- Ag2SnBiTe4 (space group No. 10), Si substituting for Bi, substitution level 1/4: r2SCAN+SOC (remark: doubtful: it includes the strain energy of another functional's geometry) energy of substitution 0.96 eV
- BaSe2O5 (barium diselenite) (space group No. 15): OFR2 (remark: doubtful: it includes the strain energy of another functional's geometry) formation energy per atom -1.46 eV/atom
- Ag2W2O7 (silver ditungstate) (space group No. 2), Co substituting for Ag (site 1 of 2), substitution level 1/8: HSE (remark: doubtful: the moment doesn't fit the electron count, so bands are partly filled on this k-mesh) calculated widest DOS gap near the Fermi level E_F 2.582 eV, calculated E_LUMO − E_HOMO 0.000 eV, net spin magnetization integrated over the cell 3 μB, highest spin magnetic moment among all atomic sites 2.623 μB
- BaTlAs(11-20) (space group No. 156), 9.2 Å thick film: DFT-LDA electron affinity 3.06 eV
- Zr5C4N (space group No. 12), Ge substituting for C (site 2 of 2), substitution level 1/12: r²SCAN energy of substitution 2.84 eV
- CaCuO2 (space group P4/mmm): PBEsol+DMFT highest long-lived on-site d-electron moment in the paramagnetic (PM) phase 0.223 μB, largest instantaneous d-shell magnetic moment 0.789 μB
- Y8SbB18 (space group No. 12), dopants on nearby sites: HSE N(E) within ~0.4 eV of E_F 0.204 states/eV per atom
- AgZn2Ga(11-20) (space group No. 160), 8.7 Å thick film: GGA-PBEsol mean nearest-neighbour distance 2.605 angstrom, slab thickness d between the centres of the outermost atoms 7.099 angstrom, closest atom–atom distance 2.578 angstrom
- Sc2SnN(11-20) (space group No. 194), 4.9 Å thick film: r2SCAN+SOC electron work function 2.94 eV
- Cu8Sn(001) (space group No. 139), 7.4 Å thick film: EV93 (remark: doubtful: the k-mesh, or the interpolation on it, may be too coarse) electron work function 3.91 eV
- LuTaO4 (space group C2/m), (110) surface, 11.3 Å film: HSEsol+SOC electron affinity 1.98 eV
- In5P2Sb3 (space group Cm), neutral P vacancy (site 1 of 2), 40-atom cell: GGA-PBEsol (remark: doubtful) net spin magnetization integrated over the cell 0.379 μB, highest spin magnetic moment among all atomic sites 0.028 μB
- KCN (space group Pmmn), (001) surface, 15.8 Å film: DFT-LDA calculated energy gap 4.12 eV
- Hf6RuGa2 (space group No. 189), Cd substituting for Ga, substitution level 1/6: HSE (remark: doubtful) energy of substitution 1.59 eV
- Ba3Ga2(110) (space group No. 15), 18.4 Å thick film: r²SCAN N(E) within ~0.2 eV of E_F 0.705 states/eV per atom
- MgZnCd3STe4 (space group No. 9): PET-MAD-S 1.6 (machine-learned potential) mean atomic volume 31.2 A^3/atom
- As2SO (space group No. 2): HSE06+D3(BJ) mean atomic volume 19.6 A^3/atom
- FePb2C6N6 (space group No. 147), 2D sheet, 1-layer: LDA+U (remark: doubtful) electron affinity 1.39 eV
- CsCl-type LuCd(110), 15.3 Å thick film: PET-MAD-S 1.6 (machine-learned potential) surface energy per unit area 1.24 J/m2
- RaNaAgSiS4 (space group No. 5): GGA-PBEsol theoretical density 4.493 g/cc, mean nearest-neighbour distance 2.411 angstrom, average bond length from Ag to its 2 closest atoms 2.540 angstrom, average bond length from Na to its 2 closest atoms 2.752 angstrom
- Cd6SSe4Te (space group C2), (100) surface, 6.5 Å film: Stillinger-Weber (force field) surface energy per unit area 0.76 J/m2
- CrRh3 (space group No. 221), Pt substituting for Rh, Pt doping level: 8.33%: PBEsol+DMFT highest long-lived on-site d-electron moment in the paramagnetic (PM) phase 2.024 μB, largest instantaneous d-shell magnetic moment 2.840 μB
- InAlSb2 (space group No. 6), Ga substituting for In (site 3 of 3), substitution level 1/12: r²SCAN calculated widest DOS gap near the Fermi level E_F 0.924 eV, calculated E_LUMO − E_HOMO 0.924 eV
- TaRhCo4 (space group No. 216), Cu substituting for Co, substitution level 1/16: r²SCAN a 6.660 angstrom, mean dopant–neighbour distance over the 6 closest atoms 2.379 angstrom, volume change per atom 0.059 %